Formula; Case; Functional; Remark; Binding energy against the free atom (positive if bound) [eV]
lone copper adatom on otherwise adsorbate-free β-Mo2N(001); unreacted with the surface; PBEsol; the same calculation in r2SCAN+rVV10 missed its lab check; 3.63
Ir/RuAl(110) (single adatom, bare surface); unreacted with the surface; r2SCAN+rVV10; "this method missed its lab check; the program warned about an electronic state; the slab's magnetism may be an artefact"; 6.06
single Ag adatom on α-cristobalite SiO2(101) with 4.9 single silanols per nm²; unreacted with the surface; rev-vdW-DF2; the same calculation in r2SCAN+rVV10 missed its lab check; 0.22
single Rh adatom on clean α-MoO3(010); unreacted with the surface; rev-vdW-DF2; the same calculation in r2SCAN+rVV10 missed its lab check; 3.76
Ta/W(110) (single adatom); unreacted with the surface; r2SCAN+rVV10; this method missed its lab check; 7.39
a single Sb adatom on Ta(110); unreacted with the surface; PBEsol; the same calculation in r2SCAN+rVV10 missed its lab check; 4.81
single W adatom on clean tetragonal W2N(001) (β-Mo2N structure); unreacted with the surface; PBEsol; "the same calculation in r2SCAN+rVV10 missed its lab check; rests on an intact structure that is metastable against reacting with the surface; the surface is metastable, as it has a lower form"; 6.66
single Ti adatom on the Ti(0001) surface; unreacted with the surface; RPBE; "the same calculation in r2SCAN+rVV10 missed its lab check; the slab's magnetism may be an artefact"; 4.11
individual tungsten atom adsorbed on Si(111) whose outermost atoms are each terminated by one hydrogen atom; including any reaction with the surface; rev-vdW-DF2; "the same calculation in r2SCAN+rVV10 missed its lab check; it reacts with the surface, and a lower structure may well be missing"; 5.28
In/Ru(0001) (single adatom); unreacted with the surface; RPBE; the same calculation in r2SCAN+rVV10 missed its lab check; 2.70
single adatom of Ru on a one-layer-thick WSe2 sheet; unreacted with the surface; r2SCAN+rVV10; this method missed its lab check; 2.16
single Mg adatom on clean α-Al2O3(0001); unreacted with the surface; PBEsol; the same calculation in r2SCAN+rVV10 missed its lab check; 1.29
one Mo atom adsorbed on the Ta-terminated side of a clean θ-TaN(0001) slab; unreacted with the surface; r2SCAN+rVV10; "this method missed its lab check; the program warned about an electronic state; the slab's magnetism may be an artefact"; 4.98
a single Ag adatom on Co(0001); unreacted with the surface; r2SCAN+rVV10; this method missed its lab check; 2.83
a single Ta adatom on monolayer 1T-HfS2; unreacted with the surface; r2SCAN+rVV10; this method missed its lab check; 5.18
Rh/RuO2(110) (single adatom, bare surface); unreacted with the surface; PBEsol; "the same calculation in r2SCAN+rVV10 missed its lab check; includes a change of the slab's own moment; the slab's magnetism may be an artefact"; 3.98
single Cu adatom on hydroxylated monoclinic HfO2(-111), with 2.3 terminal OH and 2.3 bridging OH per nm²; unreacted with the surface; r2SCAN+rVV10; this method missed its lab check; 1.42
Ta/AlN(10-10) (single adatom, bare surface); unreacted with the surface; r2SCAN+rVV10; this method missed its lab check; 4.64
Sn/TiN(100) (single adatom, bare surface); unreacted with the surface; RPBE; the same calculation in r2SCAN+rVV10 missed its lab check; 2.10
a single W adatom on β-Si3N4(0001) with 6.0 Si-H and 6.0 NH per nm²; including any reaction with the surface; PBEsol; "the same calculation in r2SCAN+rVV10 missed its lab check; it reacts with the surface, and a lower structure may well be missing"; 3.91
Al/1T-PtSe2 monolayer (single adatom); unreacted with the surface; rev-vdW-DF2; the same calculation in r2SCAN+rVV10 missed its lab check; 2.04
single Mo adatom on Si0.5Ge0.5(100)-(2×1), with one H on each dimer atom; including any reaction with the surface; rev-vdW-DF2; "the same calculation in r2SCAN+rVV10 missed its lab check; an atom lies within the surface; it reacts with the surface, and a lower structure may well be missing"; 3.26
Ag/Ir(111) (single adatom); unreacted with the surface; RPBE; the same calculation in r2SCAN+rVV10 missed its lab check; 2.04
single adatom of Mn on a one-layer-thick WS2 sheet; unreacted with the surface; r2SCAN+rVV10; this method missed its lab check; 0.65